Simulation summary

Within HSE06 hybrid DFT, CsUVO₆ [P2₁/c, monoclinic] is found to have a computed Eg (direct) of 3.91 eV, a computed Eg (with SOC) of 3.65 eV and a computed minimum direct band gap with spin-orbit coupling of 3.65 eV.